Computed values

Formula; Space group; Case; Method; Result
LuInO3; P6_3cm, hexagonal; (11-20) face; DFT (r2SCAN); IP 5.95 eV
La3CuSiS7; P6_3, hexagonal; -; HSE06, with r2SCAN's spin-orbit correction; calculated band gap Eg in the photovoltaic cell 2.67 eV